Simulation summary

Mn₅Fe [Cm, monoclinic], -0.8% biaxial strain in the (100) plane; DFT-r2SCAN; DOS near E_F (about ±0.2 eV) 1.160 states/eV per atom; strain energy 2.267 meV/atom; mean in-plane normal stress in the tension-positive convention -4.460 GPa